Task: estimate the LAK on r2SCAN geometries result for an O atom (bonded to 2 In, 1 Ga and 1 Zn; to 2 In, 1 Ga and 2 Zn without the defect; 3.39 Å from the defect) at interstitial H (charge -1; as a hydroxyl; nearest metals Zn at 2.4 Å, Zn at 2.5 Å, Ga at 2.5 Å, In at 2.8 Å and Ga at 3.0 Å) in amorphous In-Ga-Zn oxide (In:Ga:Zn = 2:1:3) (remark: such values missed their lab check; a learned potential made the glass; metals trap two of the electrons, and in HSE06 such forms are almost never as stable as charge +1; includes a lasting rearrangement of the glass).
Answer: ¹⁷O quadrupolar coupling constant C_Q -0.66 MHz

Task: estimate the RPBE ΔSCF on r2SCAN+rVV10 geometries result for an O atom (in OH; bonded to H, and to Pt of the surface) of reacted acetic acid (split into C2H3O (on O and Pt) and OH (on Pt)) on Pt(111)-(2×2) with 0.25 ML of O in fcc sites (surface coverage 0.94 nm⁻²) (remark: not checked against measurements; other products may be lower).
Answer: O 1s BE shift (adsorbate-free surface WF added, ref. O bound to H and C in AcOH gas) -5.03 eV

Task: estimate the GGA-PBEsol result for layered hexagonal GaN co-doped with 16.7 cat% Mg and 16.7 cat% Si, held flat (in-plane cell vectors of the wurtzite phase's (0001) plane scaled by +2% biaxial strain, one special quasi-random Ga₃₂Mg₈Si₈N₄₈ cell) (remark: not checked against measurements).
Answer: unit-cell parameter a 3.235 Å and c-axis length 4.726 Å

Q: What does r2SCAN+rVV10 give for a lone Re ad-atom directly on RuAl(110), with no layer in between (remark: this method missed its lab check on metal adatoms; the slab's magnetism may be an artefact)?
A: The E_ad, free-atom reference (negative for exothermic adsorption) is -5.640 eV.

Q: What does HSE06-D3(BJ)//r2SCAN+rVV10 give for the etch step (*P)2(*PF)InF → the surface without it + InF(g) (InF leaving; once the site has reacted with 1 F2) on bare InP(110) (1.47 nm² cell) (remark: not checked against measurements; the products lie above the transition state; the saddle covers only part of the step)?
A: The kinetic barrier is 2.49 eV and the overall activation energy with desorption included, taken as the largest climb from any state to a later one is 2.98 eV.

Task: estimate the r2SCAN+rVV10 result for P42/nmc Hf₀.₅Zr₀.₅O₂ containing 6.25 cation% Gd, 3.12 cation% Si and compensating vacancies on 1.56% of O sites (zero external stress, random alloy modelled by one Zr₁₅Hf₁₄Gd₂SiO₆₃ SQS).
Answer: average transverse effective charge Z*_T of Gd 4.05 e, average transverse effective charge Z*_T of Hf 5.28 e, average transverse effective charge Z*_T of Zr 5.33 e, average transverse effective charge Z*_T of Si 3.77 e and average transverse effective charge Z*_T of O -2.63 e

Task: estimate the collision theory for hard spheres 5 Å across result for the gas-phase oxidative addition RhCl(PF3) + GeH4 → RhH(GeH3)Cl(PF3) (remark: not checked against measurements; no saddle was found, and the real rate may be far lower; needs a change of spin, so may be far slower; another path, which needs no crossing of spins, may set the rate; may be far slower at low pressure).
Answer: singlet-channel upper bound on log₁₀[k_∞(100 °C)/(cm³ molecule⁻¹ s⁻¹)] -9.5, singlet-channel upper bound on log₁₀[k_∞(200 °C)/(cm³ molecule⁻¹ s⁻¹)] -9.5, singlet-channel upper bound on log₁₀[k_∞(300 °C)/(cm³ molecule⁻¹ s⁻¹)] -9.4 and singlet-channel upper bound on log₁₀[k_∞(400 °C)/(cm³ molecule⁻¹ s⁻¹)] -9.4

Q: What does DD-PBE0 on HSE06 geometries give for a complex of lanthanum substituting for zirconium and lanthanum substituting for zirconium in zircon-type ZrSiO₄ (charge -1, spin 1/2, about Cs symmetry, nucleus: La with 8 O at 2.29 to 2.53 Å, part of the defect, 2.41 Å from the atom with the most spin)?
A: The Voronoi atomic spin population ρ is 0.012 electrons.

Task: estimate the r2SCAN on HSE06 geometries result for a complex of calcium substituting for aluminum and carbon substituting for aluminum in alpha-Al₂O₃ (No. 167) (charge +1, spin 1/2, about C1 symmetry, nucleus: Ca with 6 O at 2.08 to 2.34 Å, part of the defect, 2.08 Å from the atom with the most spin) (remark: a lower, rearranged state exists; the isotropic part lacks core polarization).
Answer: ⁴³Ca Fermi-contact hyperfine constant -16.8 MHz and anisotropic ⁴³Ca hyperfine constant b (A∥ = a + 2b) -4.44 MHz

Task: estimate the HISS result for a Ge vacancy near the interface of SiO2 on Ge(001) (4.9 Å into the Ge from interface 1, at a site bonded to 4 Ge, Fermi level at the VBM of Ge, against Ge) (remark: one site in one model; not converged with the cell's size; not checked against measurements).
Answer: ΔH_f (q = +1) 3.83 eV, ΔH_f (q = 0) 3.73 eV, ΔH_f (q = -1) 3.91 eV, ΔH_f (q = -2) 4.54 eV and ΔH_f (q = -3) 5.38 eV

Q: What does DD-PBE0 on HSE06 geometries give for a complex of iron substituting for gallium and arsenic substituting for nitrogen in wurtzite GaN (No. 186) (charge -1, spin 2, about C1 symmetry, nucleus: Ga with 4 N at 1.94 to 1.95 Å, 4.64 Å from the atom with the most spin)?
A: The C_Q(⁶⁹Ga) is 1.73 MHz and the Voronoi atomic spin population ρ is 0.009 electrons.

Q: What does HSE give for interstitial O near the interface of amorphous SiO2 on amorphous InGaZnO4 (4.7 Å into the amorphous InGaZnO4 from interface 1, bonded to 1 In + 1 O + 1 Zn at charge +2, bonded to 1 Ga + 1 In + 1 Zn at charge -2) (remark: one site in one model; a metastable level; not converged with the cell's size; this method missed its lab check)?
A: The E_t − E_v (-1/-2), a-InGaZnO₄ is 1.32 eV, the (-1/-2) charge transition level below the CBM of amorphous InGaZnO₄ is 1.31 eV, the E_t − E_v (-1/-2), a-SiO₂ is 1.68 eV and the (-1/-2) charge transition level below the CBM of amorphous SiO₂ is 5.79 eV.